DFT results

Formula	Space group	System	Functional	Remark	Result
TiPt8	-	(100) thin film, ca. 8 Å thick, outermost platinum exchanged for nickel	DFT-r2SCAN	-	net spin moment 0.39 μB per atom
monoclinic Mg3ZnO4	C2/m	neutral interstitial Zn, 32 atoms per supercell, pure elements as reference	DFT (LDA)	doubtful: it includes the strain energy of another functional's geometry	formation enthalpy 4.94 eV
triclinic Ba2Se3	P-1	(010) surface, 4.9 Å thick	DFT-PBEsol	-	E_vac − E_VBM 4.14 eV
tetragonal Au4InBiSb2	I4/mmm	substitutional Ag on the Bi site, substitution level 1/4	DFT-r2SCAN	doubtful	substitution energy 0.44 eV
orthorhombic La2Zn2Al3	Cmcm	substitutional Y on the La site (12-fold site), dopant: Y, 12.5%	DFT-HSE06	-	average DOS within approximately ±0.4 eV of the Fermi level 0.381 states/eV per atom
tetragonal Cu2CdO4	I41/a	-	DFT (LDA)	-	bulk elastic modulus 156 GPa
CaNi4Si6	I-42m	-	MACE-MPA-0 (machine-learned potential)	without LO-TO splitting	top zone-centre optical mode 421 cm^-1
CsSrBiBr6	P312	(11-20) surface, 11.5 Å film	DFT-PBEsol	-	specific surface energy 0.20 J/m^2
RbMg4Sb3	P4/mmm	neutral Rb interstitial, 32-atom cell, from the pure elements	DFT-HSE06	doubtful: it includes the strain energy of another functional's geometry	formation enthalpy 1.32 eV
TiCo2Al2	-	(100) thin film, ~11 Å thick	DFT-r2SCAN	-	average DOS within approximately ±0.2 eV of the Fermi level 0.433 states/eV per atom; spin polarization near EF 33.86 %; maximum spin magnetic moment on a single atom 1.741 μ_B
Ti4Fe	I4/m	(110) surface, 15.0 Å film	DFT-r2SCAN	-	specific surface energy 1.91 J/m^2
tetragonal WPd9Zn2	P4/mmm	substitutional Au on the Pd site (site 3 of 4), dopant: Au, 5.56%	DFT-PBEsol	-	average DOS within approximately ±0.4 eV of the Fermi level 0.634 states/eV per atom
ZrFe2Zn20	Fd-3m	-	WC	-	atomic volume 13.8 Å³/atom
orthorhombic NbRhNi2	Pmmn	(001) surface, 9.2 Å thick	DFT (LDA)	-	work function Φ 4.86 eV
tetragonal InAu2Sb	P4/mmm	(110) surface, 11.2 Å thick	r2SCAN+SOC	doubtful: it includes the strain energy of another functional's geometry	specific surface energy 0.46 J/m^2
monoclinic BaAgSbSe3	P21/m	-	DFT-HSE06	-	atomic volume 28.4 Å³/atom
Zr4C2SbS	P-6m2	(11-20) surface, 6.8 Å film	DFT-PBEsol	-	work function Φ 3.62 eV
tetragonal Y2Pd5Si2	P4/mmm	neutral missing Y atom (12-fold site), supercell size: 36 atoms	OFR2	-	average DOS within approximately ±0.4 eV of the Fermi level 0.454 states/eV per atom
MgZn3Si2O8	C2	neutral Si vacancy, 28-atom cell	mTASK	doubtful	theoretical widest band gap in the vicinity of the Fermi level 2.156 eV
trigonal Hg2ZnSTe2	P3m1	-	Stillinger-Weber (force field)	-	shear modulus (VRH average) 17.61 GPa; polycrystalline Young's modulus (Hill) 47.42 GPa; second-order elastic constant C11 72.41 GPa; second-order elastic constant C12 38.38 GPa; second-order elastic constant C13 39.04 GPa; second-order elastic constant C33 87.10 GPa
MgScAu4Al2	R-3m	neutral Al-on-Au antisite (next to 4 Al, 6 Au, 3 Mg and 1 Sc), 32-atom cell	DFT-PBEsol	-	average DOS within approximately ±0.4 eV of the Fermi level 0.369 states/eV per atom
tetragonal Ir4NiCuGa2	P4/mmm	substitutional Fe on the Ni site, substitution level 1/4	DFT-r2SCAN	-	substitution energy -0.72 eV
CoFCl	P21/m	sheet, 2 layers	rVV10	-	E_vac − E_VBM 6.37 eV
NbMn4In	F-43m	neutral In vacancy, 24-atom cell	DFT-r2SCAN	-	average DOS within approximately ±0.4 eV of the Fermi level 0.591 states/eV per atom; spin polarization near EF -18.77 %; maximum spin magnetic moment on a single atom 3.818 μ_B